DFT results

Task: estimate the rev-vdW-DF2 result for Ru(EtCp)(dmpd) adsorbed on Ru(0001) (dmpd: 2,4-dimethylpentadienyl) (remark: this method missed its lab check; an adsorbed state has a lower form, perhaps behind a barrier).
Answer: energy of adsorption (negative = exothermic) -1.49 eV and formation energy relative to Ru(s), CH4(g) and H2(g) 12.64 eV